DFT results

decomposition of CoCl<sub>2</sub>* to CoCl* + Cl* over Al/Co-terminated CoAl(110) in the presence of coadsorbed CH<sub>3</sub> (6.6 nm⁻²), lateral cell area: 0.91 nm² / harmonic transition-state theory on r2SCAN+rVV10//rev-vdW-DF2 (remark: the same calculation in rev-vdW-DF2 missed its lab check on clean surfaces' barriers; the energy of spin polarization is rev-vdW-DF2's; the slab's lower magnetic state isn't used; may be off by tenths of an eV, from the treatment of spin) / lg(k<sub>rev</sub>/s⁻¹) at 300 °C, site-normalised, unit coverages 4.8
amorphous InGaO_x (In/Ga = 1/5), O atom (bonded to 3 Ga at 1.81 to 1.89 Å), quenched sample no. 3, free of defects / r²SCAN (remark: such values missed their lab check; a learned potential made the glass) / oxygen-17 quadrupolar coupling C_Q 5.76 MHz / quadrupolar asymmetry parameter η<sub>Q</sub> 0.08
a-In–Ga–Zn–O with cation ratio In:Ga:Zn = 4:1:1, In atom (bonded to 6 O; 3.68 Å from the defect) at interstitial H (charge -1; as a hydroxyl; nearest metals In at 2.6 Å, In at 2.7 Å, In at 2.7 Å, In at 3.0 Å and In at 3.1 Å) / r²SCAN (remark: not checked against measurements; a learned potential made the glass; it may ionize in a larger cell; metals trap two of the electrons, and in HSE06 such forms are almost never as stable as charge +1; without the cell's charged background, about 0.2 eV higher per unit of positive charge; with the core hole its sign may differ) / initial-state In 1s binding energy relative to the average for indium in the defect-free film -0.18 eV / In 1s binding energy shift in the initial-state approximation, relative to the same atom without the defect -0.03 eV
hydroxylated α-Al<sub>2</sub>O<sub>3</sub>(0001), with 15.3 bridging OH per nm², reaction O-H* + InCp → O-In* + CpH (first ligand exchange), lateral cell size 1.37 nm² / transition-state theory on r2SCAN+rVV10 (remark: this method missed its lab check on barriers) / log10 of the rate constant (s⁻¹) for reaction from the adsorbed state at 300 °C 3.0 / log10 of the rate constant (s⁻¹) for reaction from the adsorbed state at 400 °C 4.5